First-principles data

AlCl3 on Al-terminated Al3Ti(110) with 17.1 preadsorbed Al atoms per nm², 1.4 nm² cell / rev-vdW-DF2 (remark: the surface itself rearranges) / shortest bond between an Al atom of the adsorbate and an Al atom of the surface 2.56 angstrom / minimum adsorbate–surface Cl–Al distance 2.46 angstrom / longest Al–Cl bond in the adsorbed species 2.27 angstrom
amorphous InGaZnO_x (In/Ga/Zn molar ratio 1/3/6), Ga atom (neighbours O at 1.81, 1.90 and 1.90 Å; nearest metal Ga at 2.93 Å; 2.23 Å from the defect) with the most spin in its sphere at an O vacancy holding one H (charge 0; as H on metal; the missing O was bonded to 1 Ga and 3 Zn; nearest metals Zn at 1.8 Å, Zn at 2.0 Å, Ga at 2.2 Å, Zn at 2.5 Å and Zn at 3.2 Å) / LAK on r2SCAN geometries (remark: not checked against measurements; a learned potential made the glass; the isotropic part lacks core polarization; this form is never the stable one in HSE06) / A_iso(⁶⁹Ga) 2330 MHz / smallest-magnitude ⁶⁹Ga A-tensor principal value 2263 MHz / principal value of A(⁶⁹Ga) with the second-largest magnitude 2265 MHz / largest-magnitude ⁶⁹Ga A-tensor principal component 2462 MHz
zircon-type O4SiZr, (H_{i}–Al_{Si}) defect complex, charge +1, spin 1/2, about C1 symmetry, nucleus: O with 1 Al at 1.81 Å and 2 Zr at 2.23 to 2.34 Å, with the most spin / r2SCAN on HSE06 geometries (remark: in a test radical the isotropic part was over 25% off the all-electron value) / isotropic hyperfine interaction with the oxygen-17 nucleus -83.1 MHz / electron–nuclear dipolar coupling constant T for ¹⁷O (A∥ = A_iso + 2T) -104 MHz
MoCp2Cl2 adsorbed on Mo(110) precovered with 24.0 B per nm², 1.75 nm² cell / rev-vdW-DF2 (remark: this method missed its lab check on clean surfaces; the search may have missed a lower arrangement of the layer) / adsorption energy ΔE_ads (exothermic negative) -2.01 eV